Calculated properties

Task: estimate the RPBE on r2SCAN geometries result for manganese at the tantalum position in Ta₄N₃ (No. 139) (vacancy-ordered rock-salt structure, the lowest of the inequivalent sites) (remark: not checked against measurements).
Answer: solution energy (against bulk Mn and bulk Ta) 0.92 eV

Task: estimate the BEEF-vdW on rev-vdW-DF2 geometries result for an ordered monolayer of the alkyne C14H26 (Si-H* + R-C≡CH → Si-CH=CHR*, R = dodecyl) on Si(110), with one H on each top Si atom (4.79 molecules per nm², 2 per cell) (remark: this kind of calculation missed its lab check; such changes were mostly too negative).
Answer: change in work function on coating (the step in the vacuum level, with no band bending) -1.04 eV

Q: What does GGA-PBEsol give for the [0001] step on the (101̄0) surface of Co (No. 194) (unreconstructed, terrace ending in a close pair of planes, one layer high, from the vicinal (6-1-50) surface with terraces 13.5 Å wide, second lowest-energy edge termination in PBEsol, whose least coordinated atom is Co with 5 neighbours) (remark: such dipoles came out smaller than the few measured ones)?
A: The step dipole moment per period (positive if it lowers the work function) is 0.340 D.

Q: What does HSE give for Fe substituting for Ga near the a-Al₂O₃/a-InGa₃Zn₂O₈ interface (0.4 Å into the amorphous InGa3Zn2O8 from interface 1, at a site bonded to 4 O) (remark: one site in one model)?
A: The net spin moment (charge state +2) is 3 μB, the length of the Fe atom's shortest bond, to O (charge state +2) is 1.669 Å, the intrinsic atomic orbital (IAO) charge of the Fe atom (charge state +2) is 1.71 e and the largest Hirshfeld spin of one atom, on Fe (charge state +2) is 2.52 μB.

Q: What does DD-r2SCAN give for N on O's site next to P on Si's site in HfSiO4 (I41/amd) (in its lowest form at each charge) (remark: not checked against measurements)?
A: The transition level above valence band (+1/0) is 2.53 eV, the pressure coefficient of the transition level's height above the valence band (+1/0) is -6 meV/GPa and the pressure coefficient of the transition level's depth below the conduction band (+1/0) is 31 meV/GPa.

Task: estimate the rev-vdW-DF2 result for an ordered monolayer of the carboxylic acid C12H24O3 (R-COOH → RCOO* + H*, R = 11-hydroxyundecyl, H* on a surface anion) on bare monoclinic ZrO2(-111) (4.51 molecules per nm², 2 per cell) (remark: not checked against measurements).
Answer: reaction energy per molecule (from the uncoated surface and the gas, negative if favourable) -2.88 eV and reaction energy per area (from the uncoated surface and the gas, negative if favourable) -13.0 eV/nm²

Q: What does LAK on r2SCAN geometries give for an O atom (bonded to 4 In; 3.65 Å from the defect) at interstitial H (charge -1; as a hydroxyl; nearest metals Zn at 2.6 Å, In at 2.7 Å, In at 3.0 Å, In at 3.1 Å and In at 3.1 Å) in amorphous phase of In-Ga-Zn-O with 2:1:1 cation stoichiometry (remark: such values missed their lab check; a learned potential made the glass; metals trap two of the electrons, and in HSE06 such forms are almost never as stable as charge +1; includes a lasting rearrangement of the glass)?
A: The quadrupole coupling C_Q of ¹⁷O is 1.95 MHz.

Q: What does HSE06 on r2SCAN geometries give for cubic SrTiO₃ (Pm-3m) with a 12.5% Si fraction on the Ti sublattice (2.1×10²¹ cm⁻³) (periodic array of neutral dopants, at the undoped r2SCAN lattice, no spin-orbit coupling) (remark: not checked against measurements)?
A: The shift on doping of the lowest level into which the valence band edge splits is -0.002 eV, the spectral weight of the lowest level into which the valence band edge splits is 21 %, the shift on doping of the second-lowest level into which the valence band edge splits is 0.151 eV and the spectral weight of the second-lowest level into which the valence band edge splits is 78 %.

Q: What does HSE06 on r2SCAN geometries give for an O atom (bonded to 4 Zn; 2.79 Å from the defect) at interstitial H (charge -1; as H on metal; nearest metals In at 1.8 Å, Zn at 2.7 Å, In at 2.8 Å, Zn at 2.9 Å and Zn at 2.9 Å) in amorphous In-Zn oxide (In:Zn = 1:5) (remark: such values missed their lab check; a learned potential made the glass; usually not the lowest form at this charge; includes a lasting rearrangement of the glass)?
A: The quadrupole coupling C_Q of ¹⁷O is -2.24 MHz.

Task: estimate the HSE06 ΔSCF on r2SCAN+rVV10 geometries result for a Cl atom (in Cl4Si2; bonded to Si; one of 4 alike) of reacted Si2Cl6 (split into Cl4Si2 (on O) and 2 × Cl (on Ga)) on bare β-Ga2O3(010) (coverage 0.73 per nm²) (remark: its lab check passed, but had no case like this; the surface is metastable, as it has a lower form; other products may be lower).
Answer: core-level Cl 2p3/2 binding energy (from the vacuum level of the adsorbate-free surface, calibrated to one measured line) 204.98 eV

Task: estimate the r2SCAN on HSE06 geometries result for the nitrogen-nitrogen pair (N(O)–N(O)) in c-In₂O₃ (charge +2, spin 1, about C2 symmetry, nucleus: In with 5 O at 2.13 to 2.17 Å and 1 N at 2.43 Å, 2.43 Å from the atom with the most spin, mean of 2 alike).
Answer: quadrupole coupling eQVzz/h of ¹¹⁵In 155 MHz and net spin on the atom (in its Voronoi cell) 0.031 electrons

Q: What does GGA-PBEsol give for the NbOI₂-type monolayer NbOClBr oriented with Cl above and Br below (relaxed from a polar start) (remark: not checked against measurements)?
A: The effective charge of a metal atom over its polar displacement is 10.2 e.

Q: What does r2SCAN ΔSCF on r2SCAN+rVV10 geometries give for a surface O atom (bonded to 3 La, and to N of the adsorbate; 0.6 Å above the adsorbate-free surface's top heavy atom) beside reacted NF3 (split into NO (with O from the slab, on La and O) and 3 × F (on La)) on clean hexagonal La₂O₃(0001) (coverage 0.83 per nm²) (remark: its lab check passed, but had no case like this; other products may be lower; a little less sure, as it converged slowly)?
A: The core-level O 1s binding energy (from the vacuum level of the adsorbate-free surface, calibrated to one measured line) is 536.78 eV.

Q: What does r²SCAN give for an O atom (bonded to 2 Ga and 1 Zn; 3.91 Å from the defect) at interstitial H (charge +1; as a hydroxyl; nearest metals Ga at 2.3 Å, Ga at 2.4 Å, Ga at 2.7 Å, Ga at 3.0 Å and Ga at 3.0 Å) in amorphous phase of In-Ga-Zn-O with 1:4:1 cation stoichiometry (remark: not checked against measurements; a learned potential made the glass; without the cell's charged background, about 0.2 eV higher per unit of positive charge; with the core hole its sign may differ)?
A: The initial-state O 1s binding-energy shift (relative to its element's mean in the defect-free film) is -0.45 eV and the initial-state O 1s binding-energy shift (relative to the same atom without the defect) is 0.09 eV.

Task: estimate the optB88-vdW//rev-vdW-DF2 result for the reaction ScCp3* + H* → ScCp2* + CpH* on Al/Sc-terminated Al3Sc(111) precovered with 6.9 H per nm² (2.03 nm² cell) (remark: the same calculation in rev-vdW-DF2 missed its lab check on clean surfaces' barriers; the surface itself rearranges; the search may have missed a lower arrangement of the layer; a lower path, on which other bonds change too, may exist; only an estimate, as no saddle converged).
Answer: activation barrier from the separately adsorbed reactants 2.04 eV

Q: What does r2SCAN on HSE06 geometries give for iridium at the tin position in rutile SnO₂ (charge +2, spin 1/2, about D2h symmetry, nucleus: Sn with 6 O at 2.04 to 2.16 Å, 3.75 Å from the atom with the most spin, mean of 4 alike) (remark: the isotropic part lacks core polarization)?
A: The isotropic ¹¹⁹Sn hyperfine coupling a is 20.5 MHz and the axial ¹¹⁹Sn hyperfine coupling b (A∥ = a + 2b) is 0.61 MHz.

Q: What does HSE06 on r2SCAN geometries give for an O atom (bonded to 2 In, 1 Ga and 1 Zn; 2.99 Å from the defect) at an O vacancy with two H 2.2 and 4.7 Å away (charge +2; as one H on metal and a hydroxyl; the missing O was bonded to 2 In, 1 Ga and 1 Zn; the metals nearest to the vacant site are Zn at 2.0 Å, Ga at 2.1 Å, In at 2.5 Å, In at 2.9 Å and Ga at 3.2 Å) in amorphous phase of In-Ga-Zn-O with 1:2:1 cation stoichiometry (remark: such values missed their lab check; a learned potential made the glass)?
A: The quadrupole coupling C_Q of ¹⁷O is 2.23 MHz.

Q: What does transition-state theory on HSE06-D3(BJ)//r2SCAN+rVV10 give for the etch step (*N)(*O)2SiF + HCl(g) → (*N)(*O)SiClF + *OH (HCl breaking the Si-O back bond) on amorphous Si₂N₂O terminated with 1.7 NH₂, 3.4 OH and 3.4 NH groups per nm² (at the Si that starts bonded to F at 1.59, O at 1.62, O at 1.62 and N at 1.70 Å, whose 1.62 Å bond breaks, 1.18 nm² cell) (remark: r2SCAN+rVV10 missed its lab check on barriers; a proton is already shared or passed in the adsorbed state; its edge-sharing tetrahedra may be unusually reactive; one patch of a glass that a learned potential made; one site of one small amorphous model; the surface is metastable, as it has a lower form)?
A: The log10 of the rate constant of crossing the barrier in s⁻¹ (from the adsorbed state, 25 °C) is -9.0, the log10 of the rate constant of crossing the barrier in s⁻¹ (from the adsorbed state, 250 °C) is 0.3 and the log10 of the rate constant of crossing the barrier in s⁻¹ (from the adsorbed state, 600 °C) is 5.4.

Task: estimate the r2SCAN+rVV10 on r2SCAN geometries result for a-SiOₓ with x = 1.75 and one extra Ga atom (charge +1, mean over cells) (remark: not checked against measurements; the glass is a bond-switching model).
Answer: barrier to migrate 10 Å from its lowest site 0.61 eV

Task: estimate the PBEsol ΔSCF on HSE06 geometries result for an O atom (bonded to 2 Si at 1.62 to 1.71 Å with an angle of 167°; 3.8 Å from the defect's centre; 0.1 Å into the amorphous SiO2 from the interface) at a Si vacancy (charge -1; spin moment 1 μB; 3.4 Å into the Si0.75Ge0.25 from the interface) in a stack of SiO₂/Si₀.₇₅Ge₀.₂₅(001) strained to Si (remark: atoms' shifts narrowly missed their lab check; one small model of the interface; the alloy is an ordered stand-in; atoms move off their sites; a bond of the stack has broken; the defect has rebonded away from its first site).
Answer: initial-state part of the O 1s shift (relative to the mean line inside the amorphous SiO2 without the defect) -0.29 eV and final-state (screening) part of the O 1s shift (relative to the mean line inside the amorphous SiO2 without the defect) -1.44 eV

Q: What does r2SCAN+rVV10 give for Ta4 cluster adsorbed on clean ZrN(100) (lowest form found, unreacted with the surface) (remark: this method missed its lab check)?
A: The binding energy per atom against isolated adatoms (positive if bound) is 1.75 eV, the energy to detach one atom as an isolated adatom is 3.30 eV, the energy per atom relative to the bulk metal is 1.74 eV, the binding energy per atom against free atoms (positive if bound) is 6.56 eV and the energy to split into adsorbed clusters of 2 and 2 atoms is 2.94 eV.

Q: What does LAK + Landauer transport give for the Cu_Ni substitutional defect at the (101) twin boundary of MnP-type NiSi (0.99 solute atoms per nm²) (remark: the same calculation in r2SCAN missed its lab check on pure metals' clean boundaries; a lower structure may exist; may not be converged)?
A: The specific resistance added to the clean boundary's is -0.37 fΩ m², the specific resistance is 1.39 fΩ m², the mean electron reflection probability is 46.1 % and the Landauer conductance per area is 0.3330 ×10¹⁵ S/m².

Q: What does ωB97M-V/C-PCM//B3LYP-D4 give for the attack of H₃PO₄(aq) that breaks the Si–N bond of SiF₃-NHSiH₃ (a cluster representing silicon nitride) (4 further explicit waters, etchant at 1 mol/L, associative path) (remark: this method missed its lab check; the change with temperature is unreliable; another path, with a much lower barrier, may be taken instead; ωB97M-V's Si-N barriers are far below those from measured etch rates)?
A: The log10 of the Eyring rate per bond in s⁻¹ (80 °C, 1 mol/L of etchant) is 5.2 and the log10 of the Eyring rate per bond in s⁻¹ (160 °C, 1 mol/L of etchant) is 6.5.

Q: What does r²SCAN give for an In atom (bonded to 5 O at 2.02 to 2.30 Å) in amorphous In-Zn oxide (In:Zn = 2:1) (defect-free, quenched sample 7) (remark: such values missed their lab check, which had only other elements; a learned potential made the glass)?
A: The quadrupole coupling C_Q of ¹¹⁵In is -212 MHz and the field-gradient asymmetry η is 0.51.

Task: estimate the optB88-vdW//rev-vdW-DF2 result for the step MoO₂Br₂* + Si* → MoO₂Br* + SiBr* on Si-terminated Mo₃Si(110) at a pre-existing Si coverage of 17.7 per nm² (1.35 nm² cell) (remark: the same calculation in rev-vdW-DF2 missed its lab check on clean surfaces' barriers; the surface itself rearranges; the layer rearranges into a higher form than its reference, and a lower one may exist; the search may have missed a lower arrangement of the layer; a lower path, on which other bonds change too, may exist).
Answer: reverse activation barrier from the separately adsorbed products 0.80 eV and energy of the transition state less that on the clean surface, both relative to the gas 0.56 eV

Task: estimate the r²SCAN result for a freestanding [110]-oriented nanowire, 1.18 nm in diameter, of OsSi (No. 221) (36 atoms per repeat, as Os18Si18) (remark: magnetic here, unlike the bulk, perhaps spuriously).
Answer: mean change in bond length on relaxing from the ideal cut -1.2 % and largest distance between nuclei across the wire 10.7 Å

Task: estimate the DD-r2SCAN result for Fe on Ge's site in diamond-cubic Ge (Fd-3m) (in its lowest form at each charge) (remark: the spin is unsure).
Answer: isotropic principal value of the elastic dipole (positive if it expands the crystal) (charge -1, Fermi level at the valence band top) 0.6 eV

Q: What does binary-encounter-Bethe (BEB) theory on G0W0 levels//ωB97X-D3(BJ) give for gaseous TeCl3 (name: tellurium trichloride) (remark: not checked against measurements)?
A: The electron energy at the peak of the ionization cross section is 64 eV.

Q: What does HSE give for the hafnium-zirconium pair (Hf(Al)–Zr(Al)) in wurtzite AlN (charge +1, spin 1/2, about C1 symmetry, nucleus: N with 3 Al at 1.87 to 1.89 Å and 1 Zr at 2.10 Å, 2.1 Å from the atom with the most spin)?
A: The net p spin on the atom (in its PAW sphere) is 0.019 electrons.

Task: estimate the LAK on r2SCAN geometries result for a Ga atom (neighbours O at 1.83, 1.84, 1.91, 1.92 and 2.32 Å; nearest metal Zn at 3.08 Å; 4.8 Å from the defect) at an O vacancy holding one H (charge 0; as H on metal; the missing O was bonded to 2 Ga and 2 Zn; nearest metals Zn at 1.9 Å, Ga at 2.0 Å, Zn at 2.4 Å, Ga at 2.4 Å and Zn at 3.4 Å) in amorphous gallium-zinc oxide (2:1 Ga:Zn) (remark: not checked against measurements; a learned potential made the glass; it may ionize in a larger cell; the isotropic part lacks core polarization; this form is never the stable one in HSE06).
Answer: isotropic ⁶⁹Ga hyperfine coupling 125 MHz, principal ⁶⁹Ga hyperfine value (smallest in size) 121 MHz, principal ⁶⁹Ga hyperfine value (middle in size) 121 MHz and principal ⁶⁹Ga hyperfine value (largest in size) 132 MHz

Q: What does r²SCAN give for the silicon-oxygen pair (Si(C)–Oᵢ) in 4H-SiC (on the quasi-cubic site of C, net spin 1 μB at charge +3 and 0 μB at charge +2) (remark: one charge is never the lowest (negative U); one charge would lose its carrier to a band; such barriers missed their lab check, and real ones can be far lower)?
A: The classical capture barrier from the configuration-coordinate curves (hole capture at charge +2) is 0.21 eV and the Marcus capture barrier (hole capture at charge +2) is 0.20 eV.

Q: What does G0W0@ωB97X-D3(BJ)//ωB97X-D3(BJ) give for gaseous ZnFBr (name: bromofluorozinc) (remark: not checked against measurements)?
A: The binding energy of occupied level 8 (counted from the highest, with levels of like energy grouped) is 35.1 eV.